With DFT (PBE), we obtain for CsSm2CuSe4 (space group Cmcm) a formation enthalpy of -1.50 eV atom⁻¹.